Task: estimate the r2SCAN result for an O atom (bonded to 2 In, 1 Ga and 1 Zn; 3.05 Å from the defect) at an O vacancy holding one H (charge -1; as H on metal; the missing O was bonded to 2 In and 1 Ga; nearest metals Ga at 1.7 Å, In at 2.6 Å, Ga at 3.2 Å, Zn at 3.3 Å and In at 3.5 Å) in InGaZnO₄ (amorphous, low density, 4.75 g/cm³) (remark: such values missed their lab check; a learned potential made the glass; it may ionize in a larger cell; metals trap two of the electrons, and in HSE06 such forms are almost never as stable as charge +1).
Answer: C_Q(¹⁷O) -1.83 MHz and η (EFG) 0.60

Q: What does transition-state theory on ωB97M-V//r2SCAN+rVV10 give for RuO4 adsorbed on a full inhibitor layer of methanesulfonic acid (bound by MeSO3H + OH* → CH3SO3* + H2O; 0.7 per nm²) on methylated a-SiO₂ slab modeling SiOCH, bearing 2.8 Si-CH₃ groups and 1.4 OH groups per nm² (1.45 nm² periodic slab, gas held at 10 Pa) (remark: not checked against measurements; one patch of a glass that a learned potential made; the slab may have a lower form; with estimated vibrations)?
A: The log10(θ) at adsorption-desorption equilibrium for the intact molecule, 250 °C, reactions ignored is -7.8.